crystal	symmetry	system	method	result
SnZr₄	Imma	Y on the Zr site (YZr) (11-fold site), 12.5% Y doping	TM	electronic density of states near the Fermi level (within about 0.4 eV) 1.141 states/eV per atom
AlCuSeTe	I2₁2₁2₁	neutral vacant Se site (VSe), 32-atom host supercell, chemical potentials taken from the elemental phases	DFT (PBEsol)	ΔEf 3.06 eV
Nb2GaC	R3m	neutral Nb vacancy (site 1 of 2), 28-atom cell	DFT (PBEsol)	electronic density of states near the Fermi level (within about 0.4 eV) 0.369 states/eV per atom
Zn3SSe2	P31m	-	HSE06 hybrid DFT	computed widest gap in the density of states around EF 2.651 eV; computed energy separation between the highest filled and lowest empty states 2.651 eV